Calculated properties

Within r²SCAN, Ca4PbGeO8 [Cmmm] (remark: doubtful) is found to have a hole mass (harmonic mean over directions) of 1.495 m_e. K3LaF6 [C2/m] was studied in r2SCAN+SOC (remark: doubtful), where its hole mass (harmonic mean over directions) equals 6.317 m_e.